Sr4Sb2O (I4mm), (100) surface, 9.9 Å film; SCAN+rVV10 (remark: doubtful: it includes the strain energy of another functional's geometry); surface energy 0.8 J/m2
(110) tetragonal Hf5Mn4Ru surface (P4/mmm), 8.9 Å thick film; MACE-MPA-0 (machine-learned potential); surface energy 2.0 J/m2
(110) tetragonal V8Ir surface (I4/mmm), 12.6 Å thick film; PET-OMat-S (machine-learned potential); surface energy 2.8 J/m2
(10-10) hexagonal Y3PdIn2Al3 surface (P-62m), 6.2 Å thick film; r²SCAN; surface energy 1.3 J/m2
(10-10) hexagonal ZrIrP surface (P-62m), 22.1 Å thick film; r²SCAN+SOC (remark: doubtful: it includes the strain energy of another functional's geometry); surface energy 2.1 J/m2
Au3Ag (P63/mmc), (0001) surface, 7.2 Å film; MS0; surface energy 0.8 J/m2
Pb2SnSe3 (Cmmm), (100) surface, 9.1 Å film; MACE-MPA-0 (machine-learned potential); surface energy 0.2 J/m2
(100) tetragonal HfTaC2 surface (P4/nmm), 9.6 Å thick film; HSE06 (remark: doubtful: it includes the strain energy of another functional's geometry); surface energy 3.7 J/m2